DFT-PBEsol predicts that Ni2AuSn (Cmcm) (remark: without LO-TO splitting) has a highest zone-center phonon frequency of 230 cm-1.